DFT results

| crystal | space group | system | theory | remark | net magnetization [Bohr magnetons per atom] |
|---|---|---|---|---|---|
| CoPdOTe | R3m, no. 160 | using the PdCoOSe cell parameters | GGA-PBEsol | - | 0.40 |
| Cr3WO8 | Cmmm, no. 65 | under biaxial strain of -1.6% in the (001) plane | GGA-PBEsol | - | 0.66 |
| PtVSe2Te2 | P2/m, no. 10 | - | GGA-PBE | - | 0.23 |
| Co4BC | I422, no. 97 | - | WC | - | 0.58 |
| FeMnBa2O5 | Fmmm, no. 69 | - | r²SCAN | - | 0.08 |
| Fe3Mn | R-3m | - | WC | - | 1.68 |
| silver chromium disulfide | R3m, no. 160 | under biaxial strain of -3% in the (0001) plane | GGA-PBEsol | - | 0.75 |
| Co2PdB | Pnma, no. 62 | - | WC | - | 0.64 |
| α-VNaO2 | - | using the NaCrO2 cell parameters | rSCAN | - | 0.50 |
| Pb2RuNbO6 | P4/mcc | - | r²SCAN | - | 0.10 |
| Mn2CaSb2 | P-3m1, no. 164 | under biaxial strain of -2.4% in the (0001) plane | r²SCAN | - | 0.00 |
| NiLa2SiO6 | P4/mmm, no. 123 | pressurized to 9 GPa | r²SCAN | not the ground state | 0.17 |